With DFT-r2SCAN, we obtain for Fe4Pt3CuNi [Cm] (remark: doubtful: it includes the strain energy of another functional's geometry) an energy of mixing from Fe4Pt3Ni2 and Fe4Pt3Cu2 in the C2/m structure of -0.516 meV/atom.